r2SCAN+rVV10 gives HgGa4As4Se [R3m] a net magnetic moment μ of 0.00 μB/atom.